Simulation summary

- Al₂HfTi₂, (100) surface slab, about 7 Å thick, orientation given in the ordered crystal's axes, with indium in place of the outermost aluminum: PBEsol work function Φ 4.05 eV